Relaxed structures from a DFT study of La on Al's site in Al2O3 (R-3c)

They can include metastable forms and reference structures, such as a clean host or a free molecule. Learned potentials proposed many of the starting structures, and made any amorphous part.

A periodic cell (Al75LaO114), relaxed in HSEsol:
190
Lattice="4.73 10.9236 -4.3021 7.0951 -9.5581 -4.3021 -11.8251 -1.3654 -4.3021" pbc="T T T"
O 1.642 0.116 -11.852
O -0.9 1.368 -11.856
O -0.728 -1.48 -11.824
Al -0.002 0 -10.996
Al 0.017 -2.727 -10.508
Al -2.36 1.368 -10.514
Al 2.364 1.365 -10.51
O -1.634 -5.333 -9.675
O -3.808 -4.081 -9.668
O 0.919 -4.099 -9.674
O -1.627 -2.835 -9.682
O 3.084 -2.838 -9.688
O -3.983 -1.251 -9.697
O 0.732 -1.248 -9.686
O 5.445 -1.247 -9.691
O -1.438 0.003 -9.691
O 3.28 0.002 -9.694
O -3.989 1.257 -9.68
O 0.725 1.253 -9.694
O 5.443 1.258 -9.686
O -1.636 2.844 -9.688
O 3.087 2.84 -9.694
O -3.807 4.086 -9.674
O 0.917 4.084 -9.686
O -1.646 5.348 -9.674
Al 0.004 -5.459 -8.837
Al -4.745 -5.434 -8.825
Al -2.352 -1.361 -8.848
Al 2.369 -1.361 -8.842
Al 7.082 -1.356 -8.848
Al -4.717 2.723 -8.84
Al 0.001 2.724 -8.842
Al 4.723 2.732 -8.842
Al -2.366 6.821 -8.837
Al -4.732 -8.164 -8.352
Al -2.358 -4.102 -8.366
Al 2.355 -4.09 -8.363
Al -4.712 -0.014 -8.364
Al 0.013 0.003 -8.36
Al 4.719 0.01 -8.36
Al 9.46 0.009 -8.366
Al -2.356 4.1 -8.363
Al 2.36 4.082 -8.36
Al -4.755 8.177 -8.352
O -0.923 -9.559 -7.55
O -3.087 -8.309 -7.55
O -0.731 -6.733 -7.554
O -5.53 -1.461 -7.558
O 3.818 -1.382 -7.557
O -0.742 1.48 -7.557
O 4.016 3.998 -7.557
O -3.102 8.095 -7.554
O -5.464 -6.714 -7.512
O -3.284 -5.459 -7.522
O 1.445 -5.467 -7.531
O -5.464 -4.224 -7.522
O -0.719 -4.221 -7.533
O 3.977 -4.194 -7.521
O -3.056 -2.633 -7.528
O 1.637 -2.622 -7.535
O 6.369 -2.606 -7.534
O -0.911 -1.366 -7.537
O 8.537 -1.329 -7.528
O -7.353 -0.1 -7.518
O -3.077 -0.118 -7.534
O 1.651 -0.115 -7.533
O 6.366 -0.106 -7.537
O -5.375 1.504 -7.517
O 4.002 1.488 -7.533
O 8.743 1.488 -7.533
O -3.257 2.747 -7.521
O 1.439 2.722 -7.533
O 6.18 2.729 -7.535
O -5.45 3.984 -7.521
O -0.726 3.988 -7.535
O 8.741 3.985 -7.531
O -7.802 5.573 -7.522
O -3.094 5.577 -7.531
O 1.636 5.566 -7.537
O -5.645 6.818 -7.512
O -0.932 6.828 -7.533
Al -7.097 -6.831 -6.687
Al -2.366 -6.827 -6.694
Al 2.362 -6.825 -6.687
Al -4.681 -2.778 -6.695
Al -0.001 -2.741 -6.698
Al 4.729 -2.724 -6.7
Al 9.474 -2.665 -6.695
Al -6.983 1.43 -6.662
Al -2.36 1.361 -6.7
Al 7.102 1.37 -6.698
Al -4.728 5.462 -6.687
Al -0.009 5.466 -6.698
Al 4.723 5.458 -6.7
Al -2.366 9.557 -6.694
Al 2.364 1.365 -6.616
Al 2.351 -9.545 -6.206
Al -4.736 -5.48 -6.206
Al -0.002 -5.469 -6.212
Al 4.69 -5.43 -6.212
Al -6.987 -1.372 -6.22
Al -2.368 -1.38 -6.223
Al 2.371 -1.366 -6.224
Al 7.107 -1.36 -6.223
Al -4.684 2.748 -6.212
Al -0.005 2.725 -6.224
Al 4.726 2.736 -6.224
Al -9.51 2.828 -6.22
Al -2.371 6.831 -6.212
Al 2.353 6.836 -6.223
Al 7.085 6.777 -6.212
O -8.745 -1.435 -5.485
O -8.577 1.338 -5.486
O 3.089 -8.077 -5.372
O 0.915 -6.834 -5.386
O 5.631 -6.815 -5.373
O -1.645 -5.584 -5.389
O 3.076 -5.574 -5.372
O -8.74 -4.005 -5.373
O -4.008 -4.002 -5.38
O 0.717 -4.003 -5.378
O 5.44 -3.979 -5.369
O -1.458 -2.754 -5.395
O -6.168 -2.747 -5.373
O 3.274 -2.734 -5.37
O -3.996 -1.491 -5.366
O 0.703 -1.515 -5.406
O 5.473 -1.501 -5.392
O -1.672 0.105 -5.392
O 3.173 0.07 -5.444
O 0.838 1.312 -5.444
O -3.803 1.373 -5.369
O 5.689 1.367 -5.406
O -6.353 2.626 -5.373
O -1.641 2.626 -5.37
O 3.082 2.713 -5.444
O -4.002 4.218 -5.372
O 0.7 4.244 -5.406
O 5.459 4.203 -5.37
O -1.461 5.475 -5.378
O 3.291 5.491 -5.392
O 0.708 6.734 -5.395
O 5.454 6.701 -5.369
O 3.071 8.301 -5.366
O 0.902 9.567 -5.38
O 7.789 -5.545 -5.323
O -6.333 0.121 -5.323
Al -0.056 -0.056 -4.595
Al 4.804 -0.02 -4.595
Al 2.344 4.171 -4.595
Al 4.724 -8.19 -4.535
Al -2.369 -4.112 -4.546
Al 2.35 -4.105 -4.538
Al -9.461 0 -4.529
Al -4.7 -0.002 -4.523
Al -2.367 4.112 -4.538
Al 4.712 8.166 -4.523
Al 2.362 -6.839 -4.061
Al -4.74 -2.736 -4.064
Al -0.022 -2.741 -4.062
Al 4.717 -2.732 -4.066
Al -7.07 1.352 -4.05
Al -2.361 1.376 -4.066
Al 0.001 5.485 -4.062
Al 4.736 5.452 -4.066
La 2.364 1.365 -3.506
O -0.866 -1.31 -3.256
O 1.663 5.5 -3.256
O 1.641 -5.382 -3.219
O -0.929 -4.105 -3.232
O 3.809 -4.101 -3.219
O -3.119 -2.866 -3.226
O 1.624 -2.926 -3.215
O -5.452 -1.256 -3.22
O 3.996 -1.23 -3.237
O 1.224 -0.411 -3.216
O -3.292 0.015 -3.22
O -0.699 1.249 -3.237
O -5.449 1.26 -3.21
O -3.092 2.846 -3.219
O 1.396 3.241 -3.216
O 3.795 4.076 -3.237
O -0.982 4.151 -3.215
Al 2.364 -1.496 -2.36
Al -2.431 -1.386 -2.393
Al -0.113 2.796 -2.36
Al -0.061 -0.092 -1.918
O 0.763 1.462 -1.183
O -1.662 -0.113 -1.071
O 0.905 -1.405 -1.021
